DFT results

1. HfTa<sub>3</sub>Zr<sub>4</sub> (#65): MS-PBEl calculated band gap 0.00 eV
2. NbVN<sub>2</sub> (#25), uniaxial [010] strain of +0.5%: TPSS calculated band gap 0.00 eV
3. Ca<sub>3</sub>SeTe<sub>2</sub> (#164), at the lattice parameters of Ca<sub>3</sub>STe<sub>2</sub>: r²SCAN calculated band gap 1.81 eV
4. La<sub>2</sub>CoAg (#160): HSE06 calculated band gap 0.00 eV
5. Zr<sub>3</sub>TaC<sub>2</sub>N<sub>2</sub> (#166), (0001) in-plane biaxial strain of +2%: GGA-PBEsol calculated band gap 0.00 eV
6. HgRu<sub>2</sub>P (#63): LAK calculated band gap 0.00 eV
7. Pd<sub>4</sub>AuIn (#12), (001) in-plane biaxial strain of +1.6%: r²SCAN calculated band gap 0.00 eV
8. Sc<sub>6</sub>RuTe<sub>2</sub> (#189): SCAN calculated band gap 0.00 eV
9. BaAg<sub>2</sub>SnSe<sub>3</sub>Te (#1): HSE06 calculated band gap 1.08 eV
10. Cs4CdIn2Cl12 (R-3m), on the lattice of Cs4CdBi2Cl12: GGA-PBEsol calculated band gap 1.75 eV
11. La<sub>2</sub>Pd<sub>3</sub>PtAgGa<sub>3</sub> (#8), (001) in-plane biaxial strain of -2%: HSE06 calculated band gap 0.00 eV
12. SrCa<sub>2</sub>PbTe<sub>4</sub> (#10): HSE12s calculated band gap 2.61 eV
13. Pb<sub>2</sub>Y<sub>2</sub>ZnW<sub>2</sub>O<sub>12</sub> (#148), (0001) in-plane biaxial strain of +1%: PBE0 calculated band gap 4.46 eV
14. CuInSb (#107): sX-LDA calculated band gap 0.00 eV
15. C18H14O2Se2 (P-1), on the lattice of C18H14O2S2: r2SCANh calculated band gap 1.43 eV
16. Cs<sub>2</sub>KZrOF<sub>5</sub> (#107): mTASK calculated band gap 6.95 eV
17. α-tetrathiafulvalene (C6H4S4) (P21/c): r2SCAN+D3(BJ) calculated band gap 1.41 eV
18. Cd<sub>2</sub>PbS<sub>3</sub> (#164), at the lattice parameters of Mg<sub>2</sub>PbS<sub>3</sub>: HSE06 calculated band gap 1.16 eV
19. Cu<sub>3</sub>AlGa<sub>2</sub>Te<sub>6</sub> (#8), Cm ordering, 33% unlike pairs: HSE06 calculated band gap 0.00 eV
20. Ba3CaTa4Ir4 (I4mm), +2.4% uniaxial strain along [100]: GGA-PBEsol calculated band gap 0.00 eV
21. Y3As2Bi (P-3m1), P3m1 order with 33% unlike pairs: GGA-PBEsol calculated band gap 0.00 eV
22. Ba<sub>3</sub>HfSnO<sub>7</sub> (#107): HSE06 calculated band gap 4.53 eV
23. AgCuPdSn (#47): HSE06 calculated band gap 0.00 eV
24. HfNbVTe<sub>6</sub> (#156): HSE06 calculated band gap 0.00 eV